First-principles data

When an O atom (bonded to 1 In and 2 Ga; 3.27 Å from the defect) at an O vacancy (charge +2; the missing O was bonded to 4 Ga; nearest metals Ga at 2.2 Å, Ga at 2.2 Å, Ga at 2.5 Å, Ga at 2.7 Å and Ga at 3.5 Å) in amorphous In-Ga mixed oxide with a molar In-to-Ga ratio of 1:5 is calculated with r2SCAN (remark: such values missed their lab check; a learned potential made the glass; the sign means little, as η is near 1), the quadrupole coupling C_Q of ¹⁷O is -3.94 MHz and the field-gradient asymmetry η is 1. We ran HSE06-D3(BJ)//r²SCAN+rVV10 on the reaction OH* + aniline → NHPh* + H2O on amorphous SiO2 with 4.1 OH/nm² (1.45 nm² surface unit cell) (remark: not checked against measurements; one patch of a glass that a learned potential made; the slab has a lower form) and found that its reaction energy (from the separated reactants to the separated products) is 0.40 eV. We ran r²SCAN-D4//ωB97X-D3(BJ) on the addition WO2Cl2(g) + H2O(g) → WO(OH)2Cl2(g) (remark: not checked against measurements) and found that its reaction enthalpy at 298 K is -49.0 kJ/mol. When the aqueous cleavage of the Si-O bond of Si(OSiH3)(OH)2-OSiH3 (a cluster model of SiO2) by HF (3 further explicit waters, etchant at 1 mol/L, associative path) is calculated with r²SCAN-D4/SMD//B3LYP-D4 (remark: this method missed its lab check), the Gibbs energy barrier at 25 °C (largest rise from the reactants or any minimum reached first) is 48.2 kJ/mol and the log10 of the Eyring rate per bond in s⁻¹ (25 °C, 1 mol/L of etchant) is 4.4. When gaseous PO2H (name: hydridodioxophosphorus) is calculated with ωB97X-D3(BJ), the zero-point energy is 0.456 eV. We ran rev-vdW-DF2 on SiH3F/CoSi(100) with mixed Co/Si termination (remark: some starts fell apart, so it may be short-lived) and found that its shortest bond from adsorbate Si to surface Co is 2.30 Å, its shortest bond from adsorbate H to surface Co is 1.51 Å, its F-Si bond length within the adsorbate is 1.63 Å and its longest Si-H bond length within the adsorbate is 1.83 Å. We ran HSE06 on Cu in an interstitial position (Cu_{i}) in Ge-I (q = +1) (remark: rough, as an atom is too loosely held to be harmonic; rough, as it relaxed to another structure than r2SCAN's; that move may be an artifact of one k-point) and found that its on-site force constant of Cu (softest direction) is 2.0 eV/Å², its on-site force constant of Cu (intermediate direction) is 2.0 eV/Å² and its on-site force constant of Cu (stiffest direction) is 2.7 eV/Å². When a gain peak (mostly the symmetric C-H stretch of CH3 bonded to Si) in the infrared difference spectrum (after less before, reacting groups only, field normal to the surface, 20 cm-1 line width) of the step SiMe3Cl → SiMe3* + Cl* on bare Si(100), with buckled dimers (p(2×2)) (1.2 nm² cell) is calculated with r²SCAN+rVV10 (remark: not checked against measurements; this method's intensities are noisy on Si and Ge, and weak ones by twofold or more; the product may have lower forms), the infrared intensity gained (per cell, as that of one line of the same height) is 1.5 km/mol. We ran RPBE on the H-vacancy pair (H_{i}–V_{Se}) in 2H-WSe2 in P63/mmc (C_3v-symmetric center with charge +1, 2H host at measured lattice parameters) and found that its mean distance from H to 3 W neighbours (for the defect's H) is 2.048 Å. When a Zn atom (bonded to 4 O; 2.99 Å from the defect) at an O vacancy (charge +2; the missing O was bonded to 1 Ga and 2 Zn; nearest metals Zn at 2.4 Å, Ga at 2.5 Å, Zn at 2.7 Å, Zn at 3.0 Å and Zn at 3.4 Å) in amorphous phase of In-Ga-Zn-O with 5:1:3 cation stoichiometry is calculated with r2SCAN (remark: such values missed their lab check; a learned potential made the glass; includes a lasting rearrangement of the glass), the quadrupole coupling C_Q of ⁶⁷Zn is 23.6 MHz and the field-gradient asymmetry η is 0.60. We ran transition-state theory on r²SCAN+rVV10 on the reaction H2O(g) → OH* + H* (dissociative adsorption) at the two atoms of one dimer (bare Ge and bare Ge) on clean Si(001)-(2×1) surface (surface cell area 2.36 nm²) (remark: this method missed its lab check on barriers; the adsorbed state is at another site) and found that its log10 of the rate constant of crossing the barrier in s⁻¹ (from the adsorbed state, 400 °C) is 5.8, its log10 of the rate constant of crossing the barrier in s⁻¹ (from the adsorbed state, 600 °C) is 7.4, its log10 of the rate constant of crossing the barrier in s⁻¹ (from the adsorbed state, 800 °C) is 8.3 and its log10 of the rate constant of crossing the barrier in s⁻¹ (from the adsorbed state, 1000 °C) is 9.0. When the reaction MoF* → Mo* + F* on Mo(110) precovered with 10.7 F per nm² (1.12 nm² surface supercell) is calculated with optB88-vdW//rev-vdW-DF2 (remark: this method puts whole depositions too far uphill; the layer rearranges into a higher form than its reference, and a lower one may exist; the layer has a lower arrangement that the search missed), the reaction energy (each species adsorbed separately) is 0.13 eV.